With r2SCAN, we obtain for O at the Σ9 (114)[1-10] symmetric tilt grain boundary in fcc Cu (interstitial, 3.69 solute atoms per nm²) (remark: a lower structure may exist) a min. O-Cu interatomic distance, d_min of 2.04 Å, a min. O-O interatomic distance, d_min of 2.53 Å, a Bader-analysis charge state of the oxygen solute (negative = electrons gained) of -1.12 e and a grain boundary expansion relative to the clean boundary, measured along the boundary normal of 0.31 Å.